- gaseous HfF2(NH2), name: amidodifluorohafnium: ωB97X-D3(BJ) center–ligand internuclear distance R(Hf–F) 1.920 Å, d(Hf–N) 2.023 Å, θ(F–Hf–F) 125 degrees, min ∠F-Hf-N 117 degrees, widest angle at hafnium between Hf–F and Hf–N bonds 118 degrees
- model 2 of the SiO2/Si3N4 interface, O atom (bonded to 3 Si at 1.80 to 1.86 Å; 1.8 Å from the defect's centre; 2.1 Å into the amorphous Si3N4 from the interface) at a Si dangling bond (backed by three N) (charge +1; 2.0 Å into the amorphous Si3N4 from the interface) in a stack: HSE (remark: one small model of the interface) oxygen partial atomic charge (IAO scheme, ground state) -0.83 e
- gaseous NiPr2, name: diisopropylaminyl radical: r2SCAN-D4//ωB97X-D3(BJ) (remark: this method's mean absolute error is over its lab check's limit) adiabatic electron affinity (EA_a) 0.65 eV
- bare wurtzite ZnO(10-10) surface, surface Zn atom (bonded to 3 O, and to O of the adsorbate; 0.1 Å below the adsorbate-free surface's top heavy atom) beside the adsorbed product of the step MoO2Cl2 → MoO2Cl* + Cl*, coverage 0.75 per nm²: HSE06 ΔSCF on r2SCAN+rVV10 geometries (remark: its lab check passed, but had no case like this; the product may have lower forms) Zn 2p3/2 binding energy shift relative to the substrate peak 0.20 eV